Computed values

compound  space group  system  method  room-temperature width of the emission band [eV]  defect's Huang-Rhys factor
TlSnBr3  Cmcm  indium substitutional on tin  r2SCAN+rVV10  0.51  65.1
KLuS2  R-3m  phosphorus substitutional on sulfur  r2SCAN+rVV10  0.39  21.0
BaThS3  Pnma  phosphorus substitutional on sulfur  r2SCAN+rVV10  0.40  21.2
RbLaSe2  R-3m  As on Se's site  DFT-r2SCAN  0.37  25.0